DFT results

Crystal; Symmetry; Case; Method; Remark; Result
Sc₄PtIn₃; #123; (110) slab, 4.6 Å film; AM05; doubtful; DOS within ~0.2 eV of EF 0.835 states/eV per atom
ScPd6Pb2; P-62m; -; PBEsol; -; "DOS within ~0.4 eV of EF 0.341 states/eV per atom; shear modulus (VRH average) 36.45 GPa; E_VRH 100.1 GPa; elastic tensor component C11 203.4 GPa; elastic tensor component C12 117.8 GPa; elastic tensor component C13 103.9 GPa"
Pd8Zn2Se; P4/mmm; -; PBEsol; -; DOS within ~0.4 eV of EF 0.660 states/eV per atom
h-yttrium indium oxide; -; Ba substituting for Y (BaY) (site 2 of 2), 1 in 6; LAK; -; "total spin moment ms of the cell 1 μB; maximum atom-resolved spin moment 0.096 μB"